Formula & System & Functional & Remark & Cl 2p3/2 binding energy shift relative to Cl bonded to Hf in gas-phase HfCl$_{4}$ [eV] & Cl 2p3/2 initial-state shift vs. Hf-bound Cl in HfCl$_{4}$(g) [eV] & Cl 2p3/2 BE shift due to final-state effects, referenced to Cl bound to Hf in HfCl$_{4}$ vapor [eV] \\
\hline
α-cristobalite SiO2(101) with 4.9 single silanols per nm² & Cl atom (in AlCl3HHfO2; bonded to Hf; accepting 2 H bonds from O) of the adsorbed product of the step Al-O-H* + HfCl4 → Al-O-HfCl3* + HCl (earlier: AlMe3 monomer binds at O-H and loses Me as CH4, then H2O replaces the grafted group's Me with OH, releasing CH4 (twice)), coverage 0.61 per nm² & r²SCAN ΔSCF on r²SCAN+rVV10 geometries & not checked against measurements; the product may have lower forms & -1.21 & -0.53 & -0.68 \\